Calculations on TiO2 [P3221] with DFT (PBE) yield an electron band mass of 1.20 m₀. Experiment gives TiO2 (anatase, I41/amd) an electron mass of 1 m_e (single crystal).

Calculations on ordered W0.25Mo0.75O3 [Pm] (uniaxially strained by +1.5% along [100]) with vdW-DF-cx yield an electron band mass of 1.10 m₀.